r2SCAN+U gives the iron tin fluoride FeSn₂F₆ [P2₁/c] a largest spin moment within a sphere of 3.47 μB, a mean spin splitting in the top 1 eV of filled states of 0.000 eV, a mean spin splitting in the bottom 1 eV of empty states of 0.019 eV and a best other order less best altermagnet of 0.0 meV per magnetic atom.
r²SCAN predicts that Cr₃GeC [Cmcm] has a largest spin moment within a sphere of 1.99 μB.
r2SCAN+U predicts that TiW(PO4)3 [R3c] has a largest spin moment within a sphere of 0.46 μB, a mean spin splitting in the top 1 eV of filled states of 0.000 eV, a mean spin splitting in the bottom 1 eV of empty states of 0.007 eV and a best other order less best altermagnet of 0.2 meV per magnetic atom.
r²SCAN predicts that intermetallic Cr₄Rh₅Ir₄ [I4/m] has a largest spin moment within a sphere of 2.65 μB and a best other order less best altermagnet of -149 meV per magnetic atom.
r2SCAN+U predicts that the calcium scandium tungsten oxide Ca₂ScWO₆ [C2/m] has a largest spin moment within a sphere of 0.42 μB.
r²SCAN predicts that intermetallic La₂Mg₃Co₂ [C2/m] has a largest spin moment within a sphere of 1.54 μB.
r²SCAN predicts that RbIrPoO₆ [P312] has a largest spin moment within a sphere of 0.86 μB.
r²SCAN predicts that intermetallic ZrCo₆Al₅ [Cmmm] has a largest spin moment within a sphere of 0.82 μB.
r²SCAN gives intermetallic Ti₃Pd₂Pt [P4/mmm] a largest spin moment within a sphere of 0.64 μB.
r²SCAN gives Mn2RhPt9 [P4/mmm] a largest spin moment within a sphere of 4.11 μB.
r2SCAN+U predicts that the barium manganese titanium oxide BaMn₂Ti₂O₇ [Imm2] has a largest spin moment within a sphere of 4.08 μB, a mean spin splitting in the top 1 eV of filled states of 0.011 eV, a mean spin splitting in the bottom 1 eV of empty states of 0.012 eV and a best other order less best altermagnet of 0.2 meV per magnetic atom.
r²SCAN predicts that intermetallic Mn₂Ni₅Zn₂ [C2/m] has a largest spin moment within a sphere of 3.61 μB.
r²SCAN gives Fe2WAl [P4/mmm] a largest spin moment within a sphere of 2.13 μB.
r²SCAN gives intermetallic La₃Y₁₂Sc [P4/mmm] a largest spin moment within a sphere of 0.86 μB.
r2SCAN+U predicts that CoIn₂TeO₈ [Cmmm] has a largest spin moment within a sphere of 2.45 μB.
r²SCAN gives intermetallic V₂CrZn [P4/mmm] a largest spin moment within a sphere of 0.62 μB.
r²SCAN predicts that the gallium rhodium oxide GaRh₂O₆ [P4₂/mnm] has a largest spin moment within a sphere of 0.37 μB and a best other order less best altermagnet of -0.2 meV per magnetic atom.
r2SCAN+rVV10 predicts that the rubidium sodium uranium telluride Rb₃NaU₃Te₈ [R-3m] has a largest spin moment within a sphere of 2.19 μB.
r2SCAN+U predicts that the radium yttrium molybdenum oxide Ra₂YMoO₆ [Immm] has a largest spin moment within a sphere of 0.54 μB.
r2SCAN+rVV10 gives the cesium lithium plutonium telluride Cs₂Li₂PuTe₄ [C2/m] a largest spin moment within a sphere of 4.57 μB.
r²SCAN predicts that the uranium ruthenium carbide U₂RuC₂ [I4/mmm] has a largest spin moment within a sphere of 0.88 μB.
r2SCAN+U predicts that BaCaCo2Fe2O7 [P1] has a largest spin moment within a sphere of 3.70 μB.
r2SCAN+U gives the nickel vanadium oxide NiV₃O₈ [C2] a largest spin moment within a sphere of 1.65 μB.
r2SCAN+U predicts that ZnNiP₄O₁₂ [C2/c] has a largest spin moment within a sphere of 1.74 μB, a mean spin splitting in the top 1 eV of filled states of 0.021 eV, a mean spin splitting in the bottom 1 eV of empty states of 0.005 eV and a best other order less best altermagnet of 0.0 meV per magnetic atom.
r²SCAN gives CmPd₃ [Pm-3m] a largest spin moment within a sphere of 6.76 μB.
r2SCAN+rVV10 predicts that the manganese aluminum telluride MnAlTe₄ [P2/m] has a largest spin moment within a sphere of 3.48 μB.
r2SCAN+rVV10 gives GdYO2Br2 [P4mm] a largest spin moment within a sphere of 6.84 μB.
r²SCAN gives the yttrium iron aluminum carbide YFe₂Al₂C [P4/mmm] a largest spin moment within a sphere of 1.84 μB and a best other order less best altermagnet of -61 meV per magnetic atom.
r2SCAN+U gives reppiaite (Mn₅V₂O₈(OH)₄) a largest spin moment within a sphere of 4.23 μB.
r2SCAN+rVV10 predicts that the potassium silver yttrium bromide KAgYBr₆ [C2] has a largest spin moment within a sphere of 0.32 μB.
r²SCAN predicts that Rb₂CmTe₃O₁₂ [C2/m] has a largest spin moment within a sphere of 5.58 μB.
r²SCAN predicts that Co2WGa [P4/mmm] has a largest spin moment within a sphere of 1.25 μB.